DFT (PBEsol) gives a neutral La vacancy (site 1 of 2) in La5GaTe8 (space group I-4) (28-atom cell, from the pure elements) an E_form of 5.63 eV.
r2SCAN+D3(BJ) predicts that the (010) surface of Ag4Al3 (space group Cm) (5.9 Å film) has a calculated energy gap of 0.00 eV.